Calculations on Cs3VSe4 [I-43m] with HSE yield a theoretical min. direct gap of 2.33 eV. With GGA-PBEsol, we obtain for tetragonal indium monoxide [I4/mmm, No. 139] a theoretical min. direct gap of 0.55 eV. With HSE, we obtain for rhombohedral CuGe₂O₃(PO₄) [R3, No. 146] a theoretical min. direct gap of 2.76 eV. With HSE, we obtain for hexagonal CsAlSi [P6₃/mmc, No. 194] a theoretical min. direct gap of 0.57 eV. With HSE, we obtain for orthorhombic BiIO₄ [C222₁, No. 20] a theoretical min. direct gap of 3.92 eV and a theoretical band gap with SOC of 3.37 eV. When BiIO4 (orthorhombic, Pca21) is measured, the optical gap is 3.13 eV (powder, indirect, Tauc plot, UV-vis diffuse reflectance). With r²SCAN, we obtain for rhombohedral TlSmO₂ [R3̄m, No. 166] (remark: 4f levels left out) a theoretical min. direct gap of 2.03 eV. With r²SCAN, we obtain for Mg3POBr [R3m] a theoretical min. direct gap of 0.56 eV. Calculations on tetragonal LiCeON [P4/nmm, No. 129] with HSE yield a theoretical min. direct gap of 2.84 eV. Calculations on ThAg2As2 [R-3m] with HSE yield a theoretical min. direct gap of 1.27 eV, a density ρ of 8.85 g/cm3 and a decomposition energy ΔEd (compound minus competing phases) of 92 meV atom⁻¹. With HSE, we obtain for post-perovskite CaPtO₃ a theoretical min. direct gap of 3.26 eV, a density ρ of 8.29 g/cm3 and a decomposition energy ΔEd (compound minus competing phases) of 7 meV atom⁻¹. With HSE, we obtain for orthorhombic CsCuSe [Cmcm, No. 63] a theoretical min. direct gap of 2.61 eV. With HSE, we obtain for cubic potassium hexabromotellurate a theoretical min. direct gap of 2.73 eV. Calculations on orthorhombic CsGaH₄ [Imm2, No. 44] with HSE yield a theoretical min. direct gap of 6.02 eV. Calculations on rhombohedral GaZrS₃ [R3m, No. 160] with r2SCAN+rVV10 yield a theoretical min. direct gap of 1.35 eV. With HSE, we obtain for CuCr2O4 [I41/amd] a theoretical min. direct gap of 2.23 eV and a density ρ of 5.45 g/cm3. Experimentally, it has a density of 5.4 g/cm³ (tetragonal, 298 K). Calculations on orthorhombic LuHgSI [Pmmn, No. 59] with HSE yield a theoretical min. direct gap of 1.89 eV. Calculations on KCrSbO6 [P21/m] with HSE yield a theoretical min. direct gap of 3.84 eV. With HSE, we obtain for Ca(SCN)2 [C2/c] a theoretical min. direct gap of 4.76 eV. With r²SCAN, we obtain for monoclinic CsAl₃O₅ [C2/c, No. 15] a theoretical min. direct gap of 4.68 eV. With HSE, we obtain for hexagonal TlBaLaBr₆ [P6̄, No. 174] a theoretical min. direct gap of 4.65 eV. Calculations on orthorhombic niobium oxide dichloride [Pmn2₁, No. 31] with HSE yield a theoretical min. direct gap of 1.92 eV. Calculations on rhombohedral Ag₃TeS₃I [R3m, No. 160] with HSE yield a theoretical min. direct gap of 1.92 eV. Calculations on tetragonal Li₄SrN₂ [I4₁/amd, No. 141] with r²SCAN yield a theoretical min. direct gap of 1.58 eV. With HSE, we obtain for hexagonal Cu₃Ta₇O₁₉ [P6₃/m, No. 176] a theoretical min. direct gap of 2.64 eV.